Simulation summary

DFT-PBE predicts that ScTaIn2 [Cmmm] (remark: doubtful: it includes the strain energy of another functional's geometry) has a ΔE_f of -0.06 eV atom⁻¹.
DFT (LDA) gives tetragonal Pb3ZrO5 [I4/mcm, #140] (external pressure of 6 GPa) a volume of 14.5 Å^3/atom.
PET-MAD-S 1.6+D3(BJ) (machine-learned potential) gives cubic TiO2 [Pa-3, #205] (same cell size and shape as SnO2) a bulk modulus B_0 of 133 GPa. Experiment gives unstrained TiO2 (rutile, P42/mnm) a bulk modulus of 215.5 GPa (adiabatic, ultrasonic).
PET-MAD-S 1.6 (machine-learned potential) gives epsilon-Fe a frequency of the lowest Γ-point optical mode (negative values denote imaginary frequencies) of 247.5 1/cm.
DFT (LDA) predicts that orthorhombic Sb4Se3Te3 [Pmn21, #31] (biaxial ε_∥ = +0.5%, (010) plane) (remark: doubtful: the gap is so narrow that the bands may be inverted) has a hole conductivity effective mass (directional harmonic mean) of 0.651 m_0.
DFT-PBEsol gives monoclinic Pb6SeTe5 [P2/m, #10] ([100], [001] shear strain component = +3%) a hole conductivity effective mass (directional harmonic mean) of 0.099 m_0, an energy relative to the unstrained structure of 4.212 meV per atom and a σ_shear of 1.411 GPa.
DFT-PBE predicts that rhombohedral Sb2PAs [R3m, #160] has a N(E) within ~0.2 eV of E_F of 0.203 states/eV per atom and an average Fermi velocity of 3.813 10⁵ m/s.
MACE-MPA-0 (machine-learned potential) predicts that monoclinic La4Y2O9 [C2/m, #12] (+3% (001) biaxial strain, out-of-plane dimension fixed) has an energy relative to the unstrained structure of 18.67 meV per atom and a ⟨σ_∥⟩ (tension positive) of 5.797 GPa.
DFT-PBEsol gives hexagonal MnFeSi [P63/mmc, #194] a volume of 11.1 Å^3/atom.
MACE-MPA-0 (machine-learned potential) gives Rh2S3 [R-3c] (at 6 GPa) a frequency of the lowest Γ-point optical mode (negative values denote imaginary frequencies) of 97.99 1/cm.
DFT (r2SCAN) predicts that tetragonal Na4CuCoF8 [I4/mcm, #140] has a total magnetic moment per atom of 0.00 μ_B/atom.
r2SCAN+rVV10 gives a 2D slab of Li3ScGa2S6 an E_vac − E_VBM of 7.23 eV.